Calculated properties

With r²SCAN+rVV10, we obtain for the band of the bend of OH bonded to Si (the lower in wavenumber of 2 such; one mode per cell) at the reacting site after the step O-H* + HfCl4 → O-HfCl3* + HCl on (10-10) surface of α-quartz SiO2 bearing 7.6 vicinal silanols per nm² (A_cell = 1.3 nm²) (remark: such values missed their lab check in r2SCAN+rVV10; the product may have lower forms) a harmonic wavenumber of 1033 cm-1.